Task: estimate the r²SCAN result for Nb$_5$Si$_2$Sb (I4/mcm, #140).
Answer: average volume per atom 17.1 Å^3/atom

Q: What does r²SCAN give for Rb3Y(BO3)2 (P-3m1)?
A: The average volume per atom is 16.1 Å^3/atom.

Q: What does r²SCAN give for Na2DyWO4(PO4) (Ibca)?
A: The EFG V$_{zz}$ (Na) is -1.62 ×10²¹ V/m², the asymmetry parameter of the electric field gradient at Na is 0.45, the size of the Na NMR quadrupolar coupling C$_Q$ is 4.08 MHz, the highest pure quadrupole resonance frequency of sodium is 2.11 MHz, the EFG V$_{zz}$ (W) is -11.6 ×10²¹ V/m² and the asymmetry parameter of the electric field gradient at W is 0.69.

Q: What does r²SCAN+rVV10 shifted to the HSE06 gap give for EuHgSnS4 (Ama2)?
A: The static refractive index n(0) is 2.65, the electronic contribution to the dielectric constant is 7.01, the refractive index at a wavelength of 589 nm is 2.53, the Δn(λ → ∞) is 0.347, the Δn at 589 nm is 0.535 and the direct optical absorption onset E$_{onset}$ at 1 μm⁻¹ is 1.65 eV.

Task: estimate the r²SCAN+U result for the strontium nickel fluoride Sr$_2$NiF$_7$ (P2$_1$/c, #14).
Answer: hull distance 1 meV per atom and crystal density 4.53 g/cc

Task: estimate the r²SCAN result for La3NiGa3Ge2 (P-62m).
Answer: interband contribution to ε$_2$ at 3 eV 18 and interband contribution to ε$_2$ at 5 eV 6.5

Q: What does r²SCAN+rVV10 give for C8H4MnO4 (P2/c)?
A: The largest on-site spin moment (sphere-integrated) is 4.14 μ_B.

Q: What does r²SCAN+rVV10 give for C$_9$H$_6$S$_2$ (P-1, #2)?
A: The n(C 2p) per atom summed over filled states is 3.1, the n(H 1s) per atom summed over filled states is 0.7, the occupied H 1s band centre relative to the VBM is -6.22 eV, the n(S 3p) per atom summed over filled states is 4.1 and the occupied S 3p band centre relative to the VBM is -2.62 eV.

Q: What does r²SCAN give for Ag$_2$BaBS$_4$ (I-42m, #121)?
A: The Ag-4d N(E$_F$) per eV per Ag atom is 0.39, the Ba-5d N(E$_F$) per eV per Ba atom is 0.076, the B-2p N(E$_F$) per eV per B atom is 0.039 and the S-3p N(E$_F$) per eV per S atom is 0.66.

Q: What does r²SCAN give for Mg$_5$In$_6$ intermetallic (C2/m, #12)?
A: The interband contribution to ε$_2$ at 3 eV is 5.8 and the interband contribution to ε$_2$ at 5 eV is 1.2.

Q: What does r²SCAN+rVV10 give for Y$_5$Sb$_4$S (Immm, #71)?
A: The mean Bader charge on yttrium atoms is 1.74 e, the mean Bader charge on antimony atoms is -1.78 e and the mean Bader charge on sulfur atoms is -1.58 e.

Q: What does r²SCAN give for the ytterbium iron aluminum silicide Yb$_5$Fe$_4$Al$_{17}$Si$_6$ (P4/mmm, #123)?
A: The n(Al 3p) per atom summed over filled states is 2.1, the band center ε_3p − E$_F$ of occupied Al states is -3.84 eV, the n(Si 3p) per atom summed over filled states is 2.7 and the band center ε_3p − E$_F$ of occupied Si states is -4.15 eV.

Q: What does r²SCAN+rVV10 give for the cesium manganese scandium sulfide CsMnScS$_3$ (Cmcm, #63)?
A: The electron DOS effective mass is 3.2 m_e, the CB effective density of states at 300 K is 1.4e+20 cm^-3, the energy of the next same-spin conduction band above the lowest conduction band is 0.14 eV, the effective mass of holes is 4.3 m_e, the valence band DOS mass is 7.3 m_e and the 300 K effective density of valence-band states N$_V$ is 5e+20 cm^-3.

Q: What does r²SCAN give for Pd$_6$Ba$_2$SiB (R-3m, #166)?
A: The small-sphere absorption in water over the 400–700 nm range is 20 μm²/μm³ and the small-sphere absorption in water over the 700–1350 nm range is 8.7 μm²/μm³.

Q: What does r²SCAN + SOC give for KLi$_2$AcBi$_2$ intermetallic (P-3m1, #164)?
A: The r²SCAN energy gap with spin-orbit interaction is 0.40 eV.

Task: estimate the r²SCAN result for La$_8$MgAl$_2$ intermetallic (Immm, #71).
Answer: La-5d N(E$_F$) per eV per La atom 1.30, La-4f N(E$_F$) per eV per La atom 0.14 and Al-3p N(E$_F$) per eV per Al atom 0.43

Task: estimate the r²SCAN+U shifted to the HSE06 gap result for the titanium niobium oxide TiNbO$_4$ (P2$_1$/c, #14).
Answer: refractive index at 589 nm for light polarized along b 2.74, principal refractive index at 589 nm (32° from a) 2.74 and refractive index at 589 nm at 56° to the c axis 3.76

Q: What does r²SCAN give for Ca2Zn2In3 (Cmcm)?
A: The interband contribution to ε$_2$ at 3 eV is 10 and the interband contribution to ε$_2$ at 5 eV is 4.9.

Q: What does r²SCAN give for the potassium iron oxide K$_3$FeO$_2$ (P4$_1$2$_1$2, #92)?
A: The formation enthalpy is -1.24 eV/atom.

Q: What does r²SCAN give for Cu$_6$AuZn$_5$ intermetallic (Immm, #71)?
A: The theoretical band gap is 0.00 eV.

Q: What does HSE give for KLiAg2Cl4 (I222)?
A: The theoretical band gap is 2.72 eV.

Q: What does r²SCAN give for the niobium rhodium germanide NbRhGe (Pnma, #62)?
A: The real part of the dielectric function at 633 nm is 4.9 and the ε$_2$ at 633 nm is 29.

Task: estimate the HSE result for Na$_2$BrCl (R-3m, #166).
Answer: theoretical minimum direct band gap 5.53 eV, theoretical energy gap including spin-orbit interaction 5.35 eV and theoretical E$_g$^dir (with SOC) 5.35 eV

Q: What does r²SCAN give for La$_2$Zn$_2$Ga intermetallic (Cmmm, #65)?
A: The spectral width of the hyperbolic regime is 0.00 eV and the average interband ε₂ between 800 and 2500 nm is 35.